Simulation summary

* amorphous InGaZnO4, O atom (bonded to 1 In, 2 Ga and 1 Zn; 2.68 Å from the defect) at an O vacancy holding one H (charge +1; as H on metal; the missing O was bonded to 1 In, 1 Ga and 1 Zn; nearest metals Zn at 2.0 Å, Ga at 2.0 Å, In at 2.5 Å, Ga at 2.7 Å and Ga at 3.1 Å): r2SCAN (remark: not checked against measurements; a learned potential made the glass; without the cell's charged background, about 0.2 eV higher per unit of positive charge; with the core hole its sign may differ) initial-state O 1s core-level shift (CLS) from the mean O binding energy in the defect-free film -0.03 eV, initial-state ΔBE(O 1s) vs. the same atom without the defect 0.18 eV